BaMg2Si2 (space group I4/mmm) | r²SCAN | average QTAIM charge of Ba: 1.19 e | average QTAIM charge of Mg: 1.49 e | average QTAIM charge of Si: -2.09 e